{"compound": "tantalum(V) nitride", "space_group": "Cmcm, orthorhombic", "method": "r2SCAN", "K [GPa]": 260, "shear modulus [GPa]": 109, "Young's modulus (Y) [GPa]": 286}
{"compound": "Cu5KS3", "space_group": "Aem2, orthorhombic", "method": "r2SCAN", "total magnetic moment per atom [μ_B/atom]": 0.00}